Calculations on the (10-10) surface of Nb2IrCo3 [P63/mmc] (8.2 Å film) with r²SCAN+rVV10 yield an electron work function of 4.33 eV.

With HSE06, we obtain for the (010) surface plane of Ta$_{4}$Pd intermetallic [Fmmm, no. 69] (9.0 Å film) an electron work function of 4.69 eV.

Calculations on the (100) surface plane of V$_{5}$Pd intermetallic [C2/m, no. 12] (4.4 Å film) with PBEsol yield an electron work function of 3.86 eV.

With r2SCAN, we obtain for the (010) surface plane of La$_{2}$CuSn$_{6}$ intermetallic [Amm2, no. 38] (8.9 Å film) an electron work function of 3.98 eV.

Calculations on ZrPS(100) surface [P4/nmm, no. 129] (3.6 Å film) with r2SCAN yield an electron work function of 4.78 eV.

Calculations on the (100) surface plane of scandium zirconium sulfide (ScZrS) [P4/nmm, no. 129] (7.2 Å film) with PBEsol yield an electron work function of 3.43 eV.

With LDA, we obtain for the (001) surface plane of zirconium cobalt silicide (ZrCoSi) [Pnma, no. 62] (7.0 Å film) an electron work function of 3.72 eV.

With r2SCAN, we obtain for ordered Sc$_{0.25}$In$_{0.5}$Ga$_{0.25}$N(010) surface [Cm, no. 8] (8.0 Å film) an electron work function of 4.45 eV.

Calculations on the (11-20) surface plane of CaPdAgZn intermetallic [R3m, no. 160] (6.6 Å film) with r²SCAN+SOC yield an electron work function of 3.89 eV.

With HSE06, we obtain for a (11-20)-oriented film of AgZnGa intermetallic (about 9 Å thick, with Cu for the outermost Ag) (remark: doubtful) an electron work function of 4.26 eV.

Calculations on a sheet of FeCoTe4 [P2/m] (2 layers) with HSE12 (remark: doubtful: this k-mesh is coarse for a metal) yield an electron work function of 5.08 eV.

With r²SCAN+SOC, we obtain for the (100) surface plane of MgAuZn$_{2}$ intermetallic [I-4m2, no. 119] (8.1 Å film) an electron work function of 4.11 eV.